Computed values

formula  symmetry  case  method  result
OsBr5Cl  P-1  189Os Mössbauer spectrum  r2SCAN+rVV10  mean isomer shift against a source of ¹⁸⁹Ir 0.91 mm/s
GdCuZn2  Cmcm  -  DFT (r2SCAN)  mean Bader basin volume (Gd) 18.1 Å³; mean Bader basin volume (Cu) 16.8 Å³; mean Bader basin volume (Zn) 17.5 Å³
chromium silicon telluride  R-3  -  r2SCAN+rVV10  mean spins with what they induce (Cr) 3 μB
La2CuAg3  Fmmm  -  DFT (r2SCAN)  volume 23.9 Å³ per atom